According to DFT (PBEsol), PtNi5Sn2 in I4/mmm has a shear modulus (VRH average) of 87.98 GPa, a modulus of elasticity (Hill average) of 229.7 GPa, a c11 of 320.8 GPa, a c12 of 125.7 GPa, a c13 of 151.4 GPa and a c33 of 273.6 GPa.
According to DFT (PBEsol), CdHg6S7 in R3m has a shear modulus (VRH average) of 15.99 GPa, a modulus of elasticity (Hill average) of 44.08 GPa, a c11 of 88.09 GPa, a c12 of 49.75 GPa, a c13 of 43.97 GPa and a c33 of 92.99 GPa.
At the DFT (PBEsol) level, SrAl2Te4 in P4/nbm ((110) biaxial strain, ε_∥ = -3%, ε_⊥ = 0) (remark: doubtful) shows an average high-frequency dielectric constant of 8.521 and a zero-frequency electronic refractive index (directional average) of 2.919.
According to DFT (r2SCAN), K3RbAg2Sb2 in Pm has a CBM effective mass of 0.39 m_e.
At the hybrid DFT (HSE06) level, Ba2V2Se2OF2 in I4/mmm ([100] axis strained uniaxially by +1.5%) (remark: not the ground state) shows a maximum spin magnetic moment on a single atom of 2.408 Bohr magnetons, an E_strain of 1.627 meV/atom and a tension-positive uniaxial stress of 1.765 GPa.
At the DFT (PBEsol) level, LaAuSb2 in P4/nmm (constrained to the LaCoSb2 lattice) shows an electronic DOS in a window of about ±0.2 eV centered on the Fermi energy of 0.330 states/eV per atom.
At the DFT-LDA level, chalcopyrite CdSnAs2 in I-42d (remark: doubtful: differences from other cells or methods may come from unequal k-meshes, smearings or other settings) shows a lowest Γ-point phonon frequency excluding acoustic modes (imaginary reported as negative) of 43.70 cm^-1.
According to rVV10, Ga3Al3TeSe2S3 in P31m has a bulk modulus B_0 of 31 GPa.
At the DFT (PBEsol) level, CaSrF2 in R-3m shows an electronic DOS in a window of about ±0.2 eV centered on the Fermi energy of 0.475 states/eV per atom, a mean magnitude of the group velocity on the Fermi surface of 2.514 10⁵ m/s, a shear modulus (VRH average) of 18.94 GPa, a modulus of elasticity (Hill average) of 49.55 GPa, a c11 of 66.84 GPa and a c12 of 33.47 GPa.
According to WC, AlSnCu in Ima2 has a v_t (polycrystal) of 2.257 km s⁻¹ and a θ_D from elastic constants of 291.2 K.
At the MACE-MPA-0 (machine-learned potential) level, zinc-blende CoN (external pressure of 6 GPa) (remark: without LO-TO splitting) shows a highest phonon wavenumber at q = 0 (without LO–TO splitting) of 290 cm^-1.
According to AM05, chalcopyrite MgSiAs2 (remark: doubtful: it includes the strain energy of another functional's geometry) has a formation energy per atom of -0.28 eV/atom.